Simulation summary

## TiAl3-type Pd3In, +3.6% shear strain between [100] and [001]
WC results
density of states within about 0.2 eV of the Fermi energy: 0.440 states/eV per atom
average electron speed at the Fermi level: 5.919 10⁵ m/s
E_strain: 5.430 meV/atom
shearing stress: 3.062 GPa

## tetragonal Ba1 Co1 Sn3 (I4mm)
PBEsol+SOC results
density of states within about 0.2 eV of the Fermi energy: 0.531 states/eV per atom

## hexagonal Al3 Ir2 Ru1 Sc3 (P-62m), on the lattice of Sc3RuIr2Ga3
r2SCAN results
remark: doubtful
density of states within about 0.2 eV of the Fermi energy: 0.738 states/eV per atom

## cubic Pt1 Rh1 V4 (F-43m), +2.4% biaxial strain in the (001) plane
PBEsol results
density of states within about 0.2 eV of the Fermi energy: 0.948 states/eV per atom
E_strain: 13.14 meV/atom
average in-plane stress (tensile positive): 6.535 GPa

## trigonal Hf2 Nb1 Se3 Te3 (P3m1), +2% biaxial strain in the (0001) plane
r²SCAN+rVV10 results
density of states within about 0.2 eV of the Fermi energy: 0.428 states/eV per atom
average in-plane stress (tensile positive): 2.063 GPa

## tetragonal ordered In0.5Ga0.5Sb (P4/mmm), +3% uniaxial strain along [110], other dimensions held
PBEsol results
density of states within about 0.2 eV of the Fermi energy: 0.592 states/eV per atom
average electron speed at the Fermi level: 8.534 10⁵ m/s
E_strain: 7.666 meV/atom
σ_uniaxial (tensile > 0): 2.969 GPa

## rhombohedral Au4 Pd1 Y1 (R3m)
HSE06 results
density of states within about 0.2 eV of the Fermi energy: 0.428 states/eV per atom

## orthorhombic ordered Mg0.5Hg0.5S0.75Te0.25 (Pmmm)
r²SCAN+rVV10 results
density of states within about 0.2 eV of the Fermi energy: 0.151 states/eV per atom

## orthorhombic As1 S1 Sc3 Se1 (Imm2)
WC+SOC results
density of states within about 0.2 eV of the Fermi energy: 0.470 states/eV per atom

## cubic Cu1 Mo1 (Pm-3m)
LDA results
density of states within about 0.2 eV of the Fermi energy: 1.171 states/eV per atom
average electron speed at the Fermi level: 4.353 10⁵ m/s

## cubic Ni2 Ta1 (Fd-3m)
r²SCAN+rVV10 results
density of states within about 0.2 eV of the Fermi energy: 1.373 states/eV per atom

## rhombohedral H1 S2 Sb1 (R3m)
PBEsol results
density of states within about 0.2 eV of the Fermi energy: 0.660 states/eV per atom
average electron speed at the Fermi level: 4.451 10⁵ m/s

## rhombohedral S6 Sn2 V1 (R-3)
r²SCAN+rVV10 results
density of states within about 0.2 eV of the Fermi energy: 0.360 states/eV per atom

## tetragonal Co1 Ge2 Ni2 W1 (P4mm)
HISS results
density of states within about 0.2 eV of the Fermi energy: 0.198 states/eV per atom
DOS spin polarization near E_F: -42.57 %
largest single-site spin moment (m_max): 2.340 μB

## orthorhombic Mo1 P2 (Cmc21), at 12 GPa
LDA results
density of states within about 0.2 eV of the Fermi energy: 0.151 states/eV per atom

## tetragonal Ru1 Ta1 (P4/mmm), -1% biaxial strain in the (100) plane
WC results
density of states within about 0.2 eV of the Fermi energy: 1.007 states/eV per atom
average electron speed at the Fermi level: 4.768 10⁵ m/s